First-principles data

* ZnLiN(110) surface (space group F-43m, #216), 5.2 Å thick film: HSE06@PBE ionisation energy 4.96 eV
* BiSrO2I(100) surface (space group Cmcm, #63), 8.8 Å thick film: r²SCAN+D3(BJ) ionisation energy 5.75 eV
* WSSe (space group P-3m1, #164), 2D slab, 1-layer-thick film: HSE06@PBE (remark: doubtful) ionisation energy 6.01 eV
* Hf2TiS6 (space group C2/m), sheet, 2 layers: r²SCAN ionisation energy 6.44 eV
* anatase-type ZrO2(110) surface, 5.7 Å thick film: GGA-PBEsol ionisation energy 6.70 eV
* GaAl5N6(10-10) surface (space group P31m, #157), 9.4 Å thick film: HSE06@PBE ionisation energy 6.76 eV
* LaSO(110) surface (space group Cmce, #64), 13.4 Å thick film: GGA-PBE ionisation energy 3.40 eV
* B1 BaO(001) surface, 16.8 Å thick film: rev-vdW-DF2 ionisation energy 3.36 eV; vs expt.: BaO (Fm-3m): ionisation energy = 5 eV (photoemission threshold)
* α-Mg3Bi2 (space group P-3m1), (11-20) surface, 9.4 Å film: revPBE+D3(BJ) ionisation energy 3.76 eV
* ScAlPAs (space group Pmn21), (100) surface, 8.2 Å film: GGA-PBEsol (remark: doubtful: the cells may differ in a second way, such as a distortion that only some of them made, so their differences needn't come from the stated change) ionisation energy 4.65 eV
* MoSSe (space group P-3m1), sheet, 1 layer: r²SCAN (remark: doubtful) ionisation energy 6.22 eV
* Sn3CGe2(11-20) surface (space group P3m1, #156), 8.1 Å thick film: GGA-PBEsol ionisation energy 4.37 eV
* ordered GaAs0.2Sb0.8(100) surface (space group Imm2, #44), 6.5 Å thick film: GGA-PBE ionisation energy 4.67 eV
* HInO2(100) surface (space group Pmn21, #31), 16.7 Å thick film: PBE+D4 ionisation energy 6.41 eV
* ordered AlP0.6As0.4, (100) slab, ~8 Å thick ({110} of the parent cubic lattice), outermost As replaced by Sb: r²SCAN+D4 ionisation energy 5.69 eV
* Sc2MgGeO6(010) surface (space group P21/c, #14), 10.6 Å thick film: r²SCAN ionisation energy 6.65 eV
* InOCl (space group Pmmn, #59), 2D slab, 2 layers thick: PBE+D3 ionisation energy 7.73 eV
* SbInSeTe2 (space group R3m, #160), 2D slab, 1-layer-thick film: r²SCAN+D3(BJ) (remark: doubtful) ionisation energy 4.96 eV
* BaCO3(11-20) surface (space group R3m, #160), 10.8 Å thick film: HSE06@PBE ionisation energy 6.54 eV
* TiO2-II(100) surface (space group Pbcn, #60), 4.5 Å thick film: HSEsol ionisation energy 9.00 eV; vs expt.: TiO2 (phase not stated): ionisation energy = 7.3 eV
* SiO2, (001) slab, thickness ~9 Å, Se replacing the outermost O atoms: r²SCAN ionisation energy 6.77 eV
* AlGaO3(10-11) surface (space group R-3, #148), 16.3 Å thick film: LDA ionisation energy 7.30 eV
* ordered Cd0.5Hg0.5Te(11-20) surface (space group R3m, #160), 7.1 Å thick film: HSE ionisation energy 5.58 eV
* SnZnN2(100) surface (space group Pca21, #29), 14.8 Å thick film: PBE+D3(BJ) ionisation energy 5.08 eV